Computed values

1. HgUCl₄ (space group C2/c): r2SCAN+rVV10 closest U–Cl contact distance 2.51 Å, closest Hg–Cl contact distance 3.61 Å
2. LaPuNIBr2 (space group C2/m): r2SCAN+rVV10 lanthanum 5d occupation number per atom 1.4, occupied La 5d band center relative to the valence band maximum -3.26 eV, lanthanum 4f occupation number per atom 0.2, occupied La 4f band center relative to the valence band maximum -2.47 eV, plutonium 6d occupation number per atom 1.5, occupied Pu 6d band center relative to the valence band maximum -3.57 eV
3. Cs2S (space group P63/mmc): r2SCAN+rVV10 Pugh ratio (K/G) 2.28, speed of sound (longitudinal) 2.73 km s⁻¹, speed of sound (transverse waves) 1.43 km s⁻¹, mean sound speed 1.60 km s⁻¹, θ_D 143 K, minimum lattice thermal conductivity 0.28 W/m-K
4. C16H19BrO3 (space group P-1): r2SCAN+rVV10 shifted to the HSE06 gap RI (long-wavelength limit) 1.71, optical dielectric constant 2.93, real part of the complex refractive index at 589 nm 1.75, Δn (long-wavelength limit) 0.255, optical anisotropy Δn (589 nm) 0.293, Abbe no. 29
5. Pt₉Ga₂Sb (space group P4/mmm): r2SCAN unscreened Drude plasma frequency ħω_p 2.41 eV, minimum unscreened plasma energy over polarizations 2.12 eV, lowest bulk plasmon energy 22.96 eV, percentage of solar radiation absorbed by an opaque slab 42 %, luminous transmittance of a 10 nm thick film 10 %, spectral width of the indefinite-permittivity range 0.00 eV
6. K2Hf2O5 (space group Pnna): r2SCAN volume per atom 15.0 Å3/atom
7. CuCoS2 (space group R-3m): r2SCAN elastic constant C11 168 GPa, elastic constant C12 49.1 GPa, elastic constant C13 65.4 GPa, elastic constant C33 337 GPa, elastic constant C44 13.6 GPa, elastic constant C14 -0.2 GPa
8. CsBa₂Nb₃O₁₀ (space group P4/mmm): r2SCAN elastic constant C11 267 GPa, elastic constant C12 53.6 GPa, elastic constant C13 59.1 GPa, elastic constant C33 89.5 GPa, elastic constant C44 31.0 GPa, elastic constant C66 79.5 GPa